Calculated properties

Crystal; Theory; Remark; Result
Al adatom at the Se surface of suspended single-layer Janus 2H-MoSSe; HSE06; "depends on the cell's size; not checked against measurements"; formation energy when neutral (from fcc Al) 2.45 eV
an adatom of Re on free-standing monolayer 2H-WS2; HSE06; "the same atoms are lower as another defect; a hybrid suits the metal reservoir poorly; not checked against measurements"; formation energy when neutral (from hcp Re) 6.63 eV
adjacent Co-on-W and O-on-Se substitution pair in suspended monolayer 2H-WSe2; rev-vdW-DF2; not checked against measurements; formation energy when neutral (from hcp Co, O2 gas, bcc W and solid Se) 0.84 eV
Si on Ga's site in free-standing monolayer GaTe; HSE06; "a lower bound, as the guest's own compounds aren't counted; not checked against measurements"; "formation energy when neutral (Ga-rich, with Si from diamond-structure Si) 2.05 eV; formation energy when neutral (Te-rich, with Si from diamond-structure Si) 1.11 eV"
substitutional Si on the Se site in a freestanding pentagonal PdSe2 monolayer; r²SCAN+rVV10; "a lower bound, as the guest's own compounds aren't counted; not checked against measurements"; "formation energy when neutral (Se-rich, with Si from diamond-structure Si) 0.65 eV; formation energy when neutral (Pd-rich, with Si from diamond-structure Si) 0.39 eV"
substrate-free 1L 2H-MoS2 with one Zn adatom; rev-vdW-DF2; not checked against measurements; formation energy when neutral (from hcp Zn) 0.94 eV
Sb on Se's site in free-standing monolayer 1T-ZrSe2; rev-vdW-DF2; not checked against measurements; formation energy when neutral (from solid Sb and solid Se) 2.56 eV
Ru on B's site in free-standing monolayer h-BN; HSE06; "depends on the cell's size; a hybrid suits the metal reservoir poorly; not checked against measurements"; formation energy when neutral (from hcp Ru and α-B) 7.29 eV